* As1 Ga4 P2 Sb1 (R3m, No. 160), (11-20) surface, 10.2 Å thick film: r²SCAN valence band maximum below the vacuum level 5.06 eV